Calculated properties

| compound | method | work of separation [J/m²] | shortest distance across [Å] | contact potential [eV] |
|---|---|---|---|---|
| AuSn (10$\bar{1}$0)/LaZn$_5$ (10$\bar{1}$0) | r²SCAN+rVV10 | 2.28 | 2.57 | 0.19 |